Simulation summary

We ran r2SCAN on PBEsol geometries on the amorphous phase of Ta54C36N10 (formed by rapid cooling of the melt) (remark: some light atoms bonded to each other; one sample is partly crystalline; a learned potential made the glass) and found that its electronic density of states at the Fermi energy is 0.33 states/(eV atom).